Calculated properties

Calculations on Ca5Te3O14 [Cmce] with r2SCAN+SOC yield a valence-band spin splitting of 0.00 meV, a k-linear spin-splitting coefficient of the valence band of 0.00 eV Å, a spin-splitting energy ΔE (CB) of 0.00 meV and a CB spin-splitting coefficient α of 0.00 eV Å.
With r2SCAN, we obtain for CoAs2 [Pnnm] an average atomic basin volume of cobalt from Bader analysis of 11.0 Å^3 and an average atomic basin volume of arsenic from Bader analysis of 17.6 Å^3.
With r2SCAN, we obtain for Ca6Sn2P [P-62m] a V_zz(Sn) of 2.81 ×10²¹ V/m², an electric field gradient asymmetry η at the tin nucleus of 0.00, a V_zz(P) of -1.61 ×10²¹ V/m² and an electric field gradient asymmetry η at the phosphorus nucleus of 0.00.
With r2SCAN+rVV10, we obtain for Sr4HfP4 [P-43n] an average atomic basin volume of strontium from Bader analysis of 20.7 Å^3, an average atomic basin volume of hafnium from Bader analysis of 14.9 Å^3 and an average atomic basin volume of phosphorus from Bader analysis of 40.3 Å^3.
Calculations on HfZrTiNi3PdAs4 [Pm] with HSE06 yield a calculated VBM–CBM gap of 0.00 eV.
With r2SCAN, we obtain for BaCu2InS4 [I-42m] a mean atoms-in-molecules (AIM) charge on Ba of 1.49 e, a mean atoms-in-molecules (AIM) charge on Cu of 0.60 e, a mean atoms-in-molecules (AIM) charge on In of 1.33 e and a mean atoms-in-molecules (AIM) charge on S of -1.00 e.
With r2SCAN+rVV10 shifted to the HSE06 gap, we obtain for Rb3La2NdTe6 [C2/m] (remark: 4f levels left out) a calculated onset–gap separation (E_onset − E_gap) of 0.58 eV, a direct-transition absorption onset at α = 10 × 10⁴ cm⁻¹ of 2.83 eV, a coefficient of direct absorption for 589 nm light of 0.00 per μm and a photovoltaic efficiency limit of a 0.5 μm film from direct optical transitions of 6.5 %.
With r2SCAN, we obtain for Sr2Pt3AgSb4 [P-4m2] a Pt 5d electron count per atom (filled states) of 9.2, a mean energy of the filled platinum 5d states measured from the Fermi level of -3.49 eV, an Ag 4d electron count per atom (filled states) of 9.8, a mean energy of the filled silver 4d states measured from the Fermi level of -5.20 eV, a Sb 5s electron count per atom (filled states) of 1.7 and a mean energy of the filled antimony 5s states measured from the Fermi level of -9.75 eV.
With r2SCAN shifted to the HSE06 gap, we obtain for La3CuSiS7 [P63] a long-wavelength index of refraction of 2.51, a high-frequency relative permittivity of 6.28, a RI at 589 nm of 2.66, a long-wavelength Δn of 0.079, a birefringence (λ = 589 nm) of 0.103 and an Abbe's number of 13.
Calculations on CsNaPtH6 [P312] with r2SCAN yield a conduction-band effective mass of 1.40 m_e.
With r2SCAN, we obtain for La2Zn4Ga3Si [P-4m2] an interband part of Im ε(ω) at a photon energy of 0.5 eV of 94, an interband part of Im ε(ω) at a photon energy of 0.75 eV of 57, an interband part of Im ε(ω) at a photon energy of 1 eV of 32, an interband part of Im ε(ω) at a photon energy of 1.25 eV of 27, an interband part of Im ε(ω) at a photon energy of 1.5 eV of 25 and an interband part of Im ε(ω) at a photon energy of 2 eV of 28.
Calculations on Ba3Rh2RuO9 [R3m] with r2SCAN yield a magnetic moment per atom of 0.13 μB per atom.